Calculated properties

Mg10TlAl (C2) was studied in PET-MAD-S 1.6 (machine-learned potential), where its B$_{0}$ equals 40 GPa.

Au$_{2}$Ga$_{3}$Ir$_{2}$Si$_{3}$ (Pm, no. 6) was studied in PBE (remark: doubtful: it includes the strain energy of another functional's geometry), where its enthalpy of formation equals -0.19 eV/atom.

Within PBE, MgN$_{2}$Si (P3m1, no. 156) is found to have a mean atomic volume of 11.1 Å3/atom.

ZrPtGe2 (Pmn21) was studied in PBE, where its maximum first-shell bond length around germanium equals 3.276 Å.